{"formula": "a-InGaZnO4 (cooling rate 270 K/ps)", "case": "Zn atom (bonded to 4 O; 3.80 Å from the defect) at interstitial H (charge +1; as a hydroxyl; nearest metals Ga at 2.4 Å, In at 2.6 Å, In at 2.8 Å, Zn at 2.9 Å and Ga at 3.1 Å)", "xc": "HSE06 on r2SCAN geometries", "remark": "such values missed their lab check; a learned potential made the glass", "⁶⁷Zn quadrupolar coupling constant C_Q [MHz]": 25.7}